Within r2SCAN-D4/SMD//B3LYP-D4, the aqueous oxidation of the Si-H bond of SiH2(CH3)-H (a cluster model of hydrogen-rich SiC or SiCO) by H2O2 (explicit solvation by 3 extra H2O, etchant conc. 1 M, nonconcerted oxidation, alternate mechanism to the lowest found) (remark: this method missed its lab check) is found to have a Δ‡G at 25 °C (greatest increase from the reactants or any preceding local minimum) of 111.1 kJ/mol. the aqueous oxidation of the Ge-Ge bond of GeH-Ge at a corner of a ten-atom cage cut from germanium and capped with H, as on a (111) face (a cluster model of germanium) by H2O2 (etchant conc. 1 M, single-step oxidation, 3 added explicit H₂O) was studied in LC-ωPBE-D3(BJ)/SMD//B3LYP-D4 (remark: this method missed its lab check; B3LYP-D4 and ωB97M-V disagree, so the saddle may be misplaced; ωB97M-V's barriers for Ge and SiGe are far above those from measured etch rates), where its Δ‡G at 25 °C (greatest increase from the reactants or any preceding local minimum) equals 207.0 kJ/mol and its common logarithm of the transition-state theory (TST) rate per bond per second in 1 molar etchant at 25 °C equals -23.5. OH⁻-induced cleavage of the Si-C bond of SiF3-C2H5 in water (cluster model of an as-deposited or plasma-treated low-k film) (3 extra explicit H2O, [etchant] = 1 M, associative pathway) was studied in ωB97M-V/SMD//B3LYP-D4 (remark: this method missed its lab check), where its Δ‡G at 25 °C (greatest increase from the reactants or any preceding local minimum) equals 141.2 kJ/mol, its common logarithm of the transition-state theory (TST) rate per bond per second in 1 molar etchant at 25 °C equals -11.9 and its log_10 of the per-bond second-order Eyring rate constant (M⁻¹ s⁻¹) at 25 °C in the dilute limit equals -3.9. hydrolytic Si–N scission by the acid H3O⁺(aq) in a SiF3-NHSi(OH)3 cluster representing silicon nitride (3 extra explicit H2O, [etchant] = 1 M, associative pathway) was studied in ωB97M-V/C-PCM//B3LYP-D4 (remark: this method missed its lab check; ωB97M-V's Si-N barriers are far below those from measured etch rates), where its Δ‡G at 25 °C (greatest increase from the reactants or any preceding local minimum) equals 75.1 kJ/mol and its common logarithm of the transition-state theory (TST) rate per bond per second in 1 molar etchant at 25 °C equals -0.4. the aqueous cleavage of the Si-O bond of Si(OH)2F-OH by two HF (3 additional explicit water molecules, 1 M preassociated etchant, associative pathway) was studied in ωB97M-V/C-PCM//B3LYP-D4 (remark: this method missed its lab check), where its Δ‡G at 25 °C (greatest increase from the reactants or any preceding local minimum) equals 53.1 kJ/mol and its log10 of the per-bond transition state theory rate in s⁻¹ at 25 °C with 1 M preformed etchant complex equals 3.5. Within r2SCAN-D4/SMD//B3LYP-D4, Si-O bond breaking by H2O in the water-solvated Si(OSiH3)F2-OSiH3 cluster model of SiO2 (alternative associative route rather than the lowest found, in neat water with 6 additional explicit waters) (remark: this method missed its lab check) is found to have a Δ‡G at 25 °C (greatest increase from the reactants or any preceding local minimum) of 39.5 kJ/mol. the breaking of the Ta-O bond in a cluster model of Ta2O5, TaO(OH)2-OTaO(OH)2, on reaction with HF in the aqueous phase (no additional explicit H2O molecules, 1 mol/L etchant, path in which the incoming group first binds to the metal) was studied in ωB97M-V/C-PCM//B3LYP-D4 (remark: this method missed its lab check; the metal has fewer neighbors than in many solids, so may react far more easily than its film; the metal may hold too few waters; ωB97M-V's barriers on metals are below measured ones; forms with a further bridge, which can be much lower, were left out), where its Δ‡G at 25 °C (greatest increase from the reactants or any preceding local minimum) equals 87.0 kJ/mol and its common logarithm of the transition-state theory (TST) rate per bond per second in 1 molar etchant at 25 °C equals -2.5. Within ωB97M-V/C-PCM//B3LYP-D4, the aqueous cleavage of the Si-C bond of SiF3-CH2SiH3 (a cluster model of SiC or SiCO) by H3PO4 (3 further explicit waters, etchant at 1 mol/L, associative path) (remark: this method missed its lab check) is found to have a Δ‡G at 25 °C (greatest increase from the reactants or any preceding local minimum) of 150.7 kJ/mol and a common logarithm of the transition-state theory (TST) rate per bond per second in 1 molar etchant at 25 °C of -13.6. hydrolytic Si–N scission by the acid H3O⁺(aq) in a Si(OH)3-NHSi(NH2)3 cluster representing silicon nitride (3 extra explicit H2O, [etchant] = 1 M, associative pathway) was studied in PBE0-D3(BJ)/SMD//B3LYP-D4 (remark: this method missed its lab check; ωB97M-V's Si-N barriers are far below those from measured etch rates), where its Δ‡G at 25 °C (greatest increase from the reactants or any preceding local minimum) equals 57.9 kJ/mol and its common logarithm of the transition-state theory (TST) rate per bond per second in 1 molar etchant at 25 °C equals 2.6. the aqueous-phase hydrolysis of the Si-O linkage by H3O⁺ in the Si(OSiH3)F2-OSiH3 cluster representing SiO2 (4 extra explicit H2O, [etchant] = 1 M, associative pathway) was studied in ωB97M-V/C-PCM//B3LYP-D4 (remark: this method missed its lab check; probably too high, as the hydronium must stay beside the bond), where its Δ‡G at 25 °C (greatest increase from the reactants or any preceding local minimum) equals 78.7 kJ/mol and its common logarithm of the transition-state theory (TST) rate per bond per second in 1 molar etchant at 25 °C equals -1.0. the aqueous cleavage of the Hf-O bond of Hf(OH)3-OHf(OH)3 (a cluster model of HfO2) by F⁻ (2 further explicit waters, etchant at 1 mol/L, a path on which the metal first binds the new group) was studied in LC-ωPBE-D3(BJ)/SMD//B3LYP-D4 (remark: this method missed its lab check; the metal has fewer neighbors than in many solids, so may react far more easily than its film; the metal may hold too few waters; ωB97M-V's barriers on metals are below measured ones; forms with a further bridge, which can be much lower, were left out), where its Δ‡G at 25 °C (greatest increase from the reactants or any preceding local minimum) equals 55.2 kJ/mol and its common logarithm of the transition-state theory (TST) rate per bond per second in 1 molar etchant at 25 °C equals 3.1. Within ωB97M-V/SMD//B3LYP-D4, the wet-etch reaction in which aqueous HF2⁻ breaks the Si-Si bond of silicon modeled as a SiH(SiH3)2-SiH3 cluster (1 further explicit water, 1 mol/L etchant, associative path other than the lowest one found) (remark: this method missed its lab check; with so few waters the barrier may be far off) is found to have a Δ‡G at 25 °C (greatest increase from the reactants or any preceding local minimum) of 118.6 kJ/mol. Within ωB97M-V/C-PCM//B3LYP-D4, the Ge-Ge bond oxidation of GeH(OH)2-GeH3 (germanium cluster model) by H2O2 with F⁻ in aqueous solution (stepwise oxidation by 1 molar preassociated etchant with 3 added explicit waters) (remark: this method missed its lab check; ωB97M-V's barriers for Ge and SiGe are far above those from measured etch rates) is found to have a Δ‡G at 25 °C (greatest increase from the reactants or any preceding local minimum) of 113.1 kJ/mol and a log10 of the per-bond transition state theory rate in s⁻¹ at 25 °C with 1 M preformed etchant complex of -7.0. acid hydrolysis of the Si–O bond in the low-k organosilicate cluster model Si(CH3)F2-OSiH3 by aqueous H3O⁺ (explicit solvation by 3 further H2O, 1 mol dm⁻³ etchant, associative mechanism as an alternative to the lowest route found) was studied in ωB97M-V/SMD//B3LYP-D4 (remark: this method missed its lab check; probably too high, as the hydronium must stay beside the bond), where its Δ‡G at 25 °C (greatest increase from the reactants or any preceding local minimum) equals 100.0 kJ/mol. Within LC-ωPBE-D3(BJ)/SMD//B3LYP-D4, scission of the boron–oxygen bond of B(OH)F-OSi(OH)3, a cluster model of borosilicate glass, by HF plus H3PO4 in water (associative route in 1 M pre-associated etchant with 3 extra explicit solvent waters, an alternative to the lowest-lying route located) (remark: this method missed its lab check; rough, as a constrained structure stands in for a saddle) is found to have a Δ‡G at 25 °C (greatest increase from the reactants or any preceding local minimum) of 53.4 kJ/mol. Within ωB97M-V/C-PCM//B3LYP-D4, Si–N bond cleavage by HF together with H3O⁺ in the silicon nitride cluster model Si(NHSiH3)(OH)2-NHSiH3 in aqueous solution (associative route in 1 M pre-associated etchant with 3 extra explicit solvent waters, an alternative to the lowest-lying route located) (remark: this method missed its lab check; rough, as a constrained structure stands in for a saddle; ωB97M-V's Si-N barriers are far below those from measured etch rates) is found to have a Δ‡G at 25 °C (greatest increase from the reactants or any preceding local minimum) of 34.7 kJ/mol. Within ωB97M-V/SMD//B3LYP-D4, aqueous oxidation of an edge SiF2-Si linkage in an H-terminated 10-atom Si cluster that represents the (100) surface, by H2O2 in the presence of the F⁻ ion (3 further explicit H2O molecules, [etchant] 1 M, preassociated, alternative path, multistep oxidation pathway) (remark: this method missed its lab check; the vibrations don't confirm a saddle) is found to have a Δ‡G at 25 °C (greatest increase from the reactants or any preceding local minimum) of 71.4 kJ/mol. Within ωB97M-V/SMD//B3LYP-D4, the ScCl2(H2O)-NHSc(OH)2(H2O) + H2O2(aq) Sc-N bond-cleavage step without O-O scission, on a cluster model of ScN (1 M etchant, 3 more waters treated explicitly, bond from the metal to the incoming group forms first) (remark: this method missed its lab check; rough, as its top isn't a saddle; the metal has fewer neighbors than in many solids, so may react far more easily than its film; the metal may hold too few waters; ωB97M-V's barriers on metals are below measured ones; forms with a further bridge, which can be much lower, were left out) is found to have a Δ‡G at 25 °C (greatest increase from the reactants or any preceding local minimum) of 60.6 kJ/mol and a common logarithm of the transition-state theory (TST) rate per bond per second in 1 molar etchant at 25 °C of 2.2. the cleavage of the Si–N bond of the silicon nitride cluster model Si(NHSiH3)3-NH2 by H2SO4 in aqueous solution (associative route in 1 M pre-associated etchant with 3 extra explicit solvent waters, an alternative to the lowest-lying route located) was studied in ωB97M-V/SMD//B3LYP-D4 (remark: this method missed its lab check; rough, as a constrained structure stands in for a saddle; ωB97M-V's Si-N barriers are far below those from measured etch rates), where its Δ‡G at 25 °C (greatest increase from the reactants or any preceding local minimum) equals 72.9 kJ/mol. the aqueous reaction Si(NH2)2NH(SiH2NH)3 (ring cluster model of silicon nitride) + H3O⁺ with acid hydrolysis of the Si–N bond at Si(NH2)2-NH (3 extra explicit H2O, [etchant] = 1 M, associative pathway) was studied in PBE0-D3(BJ)/SMD//B3LYP-D4 (remark: this method missed its lab check; probably overstates the barrier, as another protonated group would leave first; ωB97M-V's Si-N barriers are far below those from measured etch rates), where its largest free energy barrier at 25 °C measured from the reactants or any preceding on- or off-pathway minimum equals 67.2 kJ/mol and its common logarithm of the transition-state theory (TST) rate per bond per second in 1 molar etchant at 25 °C equals 1.0. Within r2SCAN-D4/SMD//B3LYP-D4, the aqueous cleavage of the Si-O bond of Si(OSiH3)2(O⁻)-OSiH3 (a cluster model of SiO2 in an alkali) by HF (3 extra explicit H2O, [etchant] = 1 M, associative pathway) (remark: this method missed its lab check) is found to have a Δ‡G at 25 °C (greatest increase from the reactants or any preceding local minimum) of 48.6 kJ/mol and a common logarithm of the transition-state theory (TST) rate per bond per second in 1 molar etchant at 25 °C of 4.3. Within r2SCAN-D4/SMD//B3LYP-D4, the breaking of the Si-O bond in a cluster model of SiO2, Si(OSiH3)3-OSiH3, by H3PO4 with H3O⁺ participation in the aqueous phase (3 additional explicit water molecules, 1 M preassociated etchant, associative pathway) (remark: this method missed its lab check) is found to have a Δ‡G at 25 °C (greatest increase from the reactants or any preceding local minimum) of 87.8 kJ/mol and a log10 of the per-bond transition state theory rate in s⁻¹ at 25 °C with 1 M preformed etchant complex of -2.6. Within ωB97M-V/C-PCM//B3LYP-D4, the aqueous cleavage of the Si-O bond of Si(OH)3-OB(OH)3⁻ (a cluster model of borosilicate glass) by two HF (3 further explicit waters, etchant at 1 mol/L, its parts already together, associative path) (remark: this method missed its lab check) is found to have a Δ‡G at 25 °C (greatest increase from the reactants or any preceding local minimum) of 52.5 kJ/mol and a log10 of the per-bond transition state theory rate in s⁻¹ at 25 °C with 1 M preformed etchant complex of 3.6. the breaking of the Al-N bond in a cluster model of AlN, Al(OH)F(H2O)-NHAl(OH)2(H2O), by HF with H3O⁺ participation in the aqueous phase (1 M pre-complexed etchant, +3 explicit H2O, new metal-ligand bond forms first) was studied in LC-ωPBE-D3(BJ)/SMD//B3LYP-D4 (remark: this method missed its lab check; the metal has fewer neighbors than in many solids, so may react far more easily than its film; the metal may hold too few waters; ωB97M-V's barriers on metals are below measured ones; forms with a further bridge, which can be much lower, were left out), where its Δ‡G at 25 °C (greatest increase from the reactants or any preceding local minimum) equals 56.2 kJ/mol and its log10 of the per-bond transition state theory rate in s⁻¹ at 25 °C with 1 M preformed etchant complex equals 2.9. the aqueous cleavage of the Si-N bond of SiCl(OH)2-NHSiH3 (a cluster model of nitride with leftover Cl) by HF with H3PO4 (3 additional explicit water molecules, 1 M preassociated etchant, associative pathway) was studied in PBE0-D3(BJ)/SMD//B3LYP-D4 (remark: this method missed its lab check; ωB97M-V's Si-N barriers are far below those from measured etch rates), where its Δ‡G at 25 °C (greatest increase from the reactants or any preceding local minimum) equals 50.5 kJ/mol and its log10 of the per-bond transition state theory rate in s⁻¹ at 25 °C with 1 M preformed etchant complex equals 3.9. Within r2SCAN-D4/SMD//B3LYP-D4, the aqueous oxidation of the Si-As bond of SiH2(OH)-AsH2 (a cluster model of arsenic-doped silicon) by H2O2 with HF (stepwise oxidation by 1 molar preassociated etchant with 3 added explicit waters) (remark: this method missed its lab check) is found to have a Δ‡G at 25 °C (greatest increase from the reactants or any preceding local minimum) of 49.2 kJ/mol and a log10 of the per-bond transition state theory rate in s⁻¹ at 25 °C with 1 M preformed etchant complex of 4.2. aqueous-phase Zr–O bond scission in the ZrO2 cluster model Zr(OH)3-OZr(OH)3 by CH3COOH (1 M etchant, 3 more waters treated explicitly, bond from the metal to the incoming group forms first) was studied in ωB97M-V/SMD//B3LYP-D4 (remark: this method missed its lab check; the metal has fewer neighbors than in many solids, so may react far more easily than its film; the metal may hold too few waters; ωB97M-V's barriers on metals are below measured ones; forms with a further bridge, which can be much lower, were left out), where its Δ‡G at 25 °C (greatest increase from the reactants or any preceding local minimum) equals 49.9 kJ/mol and its common logarithm of the transition-state theory (TST) rate per bond per second in 1 molar etchant at 25 °C equals 4.1. Within ωB97M-V/C-PCM//B3LYP-D4, the aqueous oxidation of the Ge-Sn bond of GeH2(OH)-SnH3 (a cluster model of GeSn) by H2O2 (3 further explicit waters, etchant at 1 mol/L, an alternative to the lowest path found, one-step oxidation) (remark: this method missed its lab check) is found to have a Δ‡G at 25 °C (greatest increase from the reactants or any preceding local minimum) of 134.1 kJ/mol. the breaking of the Si-O bond in a cluster model of SiO2, Si(OH)2F-OSi(OH)3, on reaction with HF in the aqueous phase (1 further explicit water, 1 mol/L etchant, associative path other than the lowest one found) was studied in LC-ωPBE-D3(BJ)/SMD//B3LYP-D4 (remark: this method missed its lab check), where its Δ‡G at 25 °C (greatest increase from the reactants or any preceding local minimum) equals 61.1 kJ/mol. Within r2SCAN-D4/SMD//B3LYP-D4, the cleavage of the In–O bond by H2O2 (O–O bond retained) in water for the In(OH)F(H2O)-OIn(OH)2(H2O) cluster model of In2O3 (3 additional explicit waters, etchant concentration 1 mol L⁻¹, via initial coordination of the entering ligand to the metal, not the lowest route located) (remark: this method missed its lab check; the metal has fewer neighbors than in many solids, so may react far more easily than its film; the metal may hold too few waters; ωB97M-V's barriers on metals are below measured ones; forms with a further bridge, which can be much lower, were left out) is found to have a Δ‡G at 25 °C (greatest increase from the reactants or any preceding local minimum) of 46.1 kJ/mol. Within LC-ωPBE-D3(BJ)/SMD//B3LYP-D4, the aqueous cleavage of the Sn-O bond of SnF3-OSi(OH)3 (a cluster model of a silicate of Sn) by HF with H3O⁺ (3 further explicit waters, etchant at 1 mol/L, its parts already together, an alternative to the lowest path found, a path on which the metal first binds the new group) (remark: this method missed its lab check; the metal has fewer neighbors than in many solids, so may react far more easily than its film; the metal may hold too few waters; ωB97M-V's barriers on metals are below measured ones; forms with a further bridge, which can be much lower, were left out) is found to have a Δ‡G at 25 °C (greatest increase from the reactants or any preceding local minimum) of 46.7 kJ/mol. germanium-silicon bond oxidation by an aqueous etchant of H2O2 plus NH3 in the Ge(SiH3)3-SiH3 cluster used to model SiGe (3 further explicit H2O molecules, [etchant] 1 M, preassociated, alternative path, multistep oxidation pathway) was studied in PBE0-D3(BJ)/SMD//B3LYP-D4 (remark: this method missed its lab check; ωB97M-V's barriers for Ge and SiGe are far above those from measured etch rates), where its Δ‡G at 25 °C (greatest increase from the reactants or any preceding local minimum) equals 63.7 kJ/mol.